Compound & Method & Remark & Result \\
\hline
tungsten diselenide/lead iodide van der Waals heterostructure & r2SCAN+rVV10 with HSE06 band edges & this method failed a lab check: barrier for holes & VBM of PbI$_{2}$ relative to WSe$_{2}$ -1.56 eV \\
scandium oxybromide/tin selenide van der Waals heterostructure & r2SCAN+rVV10 with HSE06 band edges & this method failed a lab check: barrier for holes & VBM of SnSe relative to ScOBr 3.44 eV \\
MgBr2 on MoTeSe & r2SCAN+rVV10 with HSE06 band edges & this method failed a lab check: barrier for holes & VBM of MoTeSe relative to MgBr$_{2}$ 2.30 eV \\
aluminum oxychloride/Mo$_{x}$W$_{1-x}$S$_{2}$ (x = 0.5) van der Waals heterostructure & r2SCAN+rVV10 with HSE06 band edges & this method failed a lab check: barrier for holes & VBM of Mo$_{0.5}$W$_{0.5}$S$_{2}$ relative to AlOCl 2.83 eV \\
boron nitride/tin monosulfide van der Waals heterostructure & r2SCAN+rVV10 with HSE06 band edges & this method failed a lab check: barrier for holes & VBM of SnS relative to BN 1.72 eV \\
WSeS on PtTeSe & r2SCAN+rVV10 with HSE06 band edges & this method failed a lab check: barrier for holes & VBM of PtTeSe relative to WSeS 0.258 eV \\
ZrS3 on PtTeSe & r2SCAN+rVV10 with HSE06 band edges & this method failed a lab check: barrier for holes & VBM of PtTeSe relative to ZrS$_{3}$ 0.994 eV \\
WSSe/tungsten sulfoselenide van der Waals heterostructure & r2SCAN+rVV10 with HSE06 band edges & this method failed a lab check: barrier for holes & VBM of WSeS relative to WSSe -0.659 eV \\
Mo$_{x}$W$_{1-x}$Te$_{2}$ (x = 0.75)/In2Se3-oct van der Waals heterostructure & r2SCAN+rVV10 with HSE06 band edges & unreliable, as it has next to no gap; this method failed a lab check: barrier for holes & VBM of In$_{2}$Se$_{3}$-oct relative to Mo$_{0.75}$W$_{0.25}$Te$_{2}$ -1.62 eV \\
WTeS/platinum ditelluride van der Waals heterostructure & r2SCAN+rVV10 with HSE06 band edges & this method failed a lab check: barrier for holes & VBM of PtTe$_{2}$ relative to WTeS 1.35 eV \\
WTeSe/MoSSe van der Waals heterostructure & r2SCAN+rVV10 with HSE06 band edges & this method failed a lab check: barrier for holes & VBM of MoSSe relative to WTeSe -0.196 eV \\
WTeS/In2Se3-tet van der Waals heterostructure & r2SCAN+rVV10 with HSE06 band edges & this method failed a lab check: barrier for holes & VBM of In$_{2}$Se$_{3}$-tet relative to WTeS 0.554 eV \\
PtSSe on HfS2 & r2SCAN+rVV10 with HSE06 band edges & this method failed a lab check: barrier for holes & VBM of HfS$_{2}$ relative to PtSSe -0.820 eV \\
BN on MoSeTe & r2SCAN+rVV10 with HSE06 band edges & this method failed a lab check: barrier for holes & VBM of MoSeTe relative to BN 1.79 eV \\
CH/PtSeS van der Waals heterostructure & r2SCAN+rVV10 with HSE06 band edges & this method failed a lab check: barrier for holes & VBM of PtSeS relative to CH -1.28 eV \\
Mo0.25W0.75S2 on MoSe2 & r2SCAN+rVV10 with HSE06 band edges & this method failed a lab check: barrier for holes & VBM of MoSe$_{2}$ relative to Mo$_{0.25}$W$_{0.75}$S$_{2}$ 0.345 eV \\